tetragonal AlPdRh [I4mm, no. 107] by r²SCAN -> states at the Fermi level per eV per atom of its element (Rh 4d) 0.69, states at the Fermi level per eV per atom of its element (Pd 4d) 0.31, states at the Fermi level per eV per atom of its element (Al 3p) 0.21
ZrMoGe [Pnma] by r²SCAN -> absorption of a small sphere in water (400 to 700 nm) 11 μm²/μm³, absorption of a small sphere in water (700 to 1350 nm) 5.0 μm²/μm³
La2Pt3Au4 [Fmmm] by r²SCAN -> nearest neighbours (Pt–Pt) 2.71 Å, nearest neighbours (Au–Au) 2.75 Å, nearest neighbours (La–Au) 3.17 Å
tetragonal Bi4Hf3Pd4 [I-42m, no. 121] by r²SCAN -> volume 24 Å³/atom